crystal  space group  theory  result  lab value
SnGeO3  R-3  r2SCAN+rVV10  calculated minimum direct energy gap 3.29 eV  -
PbTi3O7  Cm  HSE06 hybrid DFT  calculated minimum direct energy gap 3.59 eV; calculated Eg (with SOC) 3.49 eV; theoretical density 5.75 g/cm³; decomposition energy ΔEd (compound minus competing phases) 67 meV per atom  PbTi3O7 (monoclinic, P21/m): density = 5790 kg/m³
Th4TiGe4MoN14  P-4  HSE06 hybrid DFT  calculated minimum direct energy gap 3.08 eV; calculated Eg (with SOC) 2.94 eV; theoretical density 7.61 g/cm³; decomposition energy ΔEd (compound minus competing phases) 45 meV per atom  -
Cs4Ge4O6SeS3  R3m  HSE06 hybrid DFT  calculated minimum direct energy gap 3.85 eV; theoretical density 3.22 g/cm³  -
Li5Al10Nb3V2N20  P21  HSE06 hybrid DFT  calculated minimum direct energy gap 3.19 eV  -
InCr(BO3)2  R-3  r2SCAN+U  calculated minimum direct energy gap 3.53 eV; calculated Eg (with SOC) 3.51 eV  -
BaLaY3Si3O13  P-1  HSE06 hybrid DFT  calculated minimum direct energy gap 6.52 eV; calculated Eg (with SOC) 6.52 eV  -
CuAu2TaTe4  P-42m  HSE06 hybrid DFT  calculated minimum direct energy gap 1.95 eV; theoretical density 7.94 g/cm³; decomposition energy ΔEd (compound minus competing phases) -3 meV per atom  -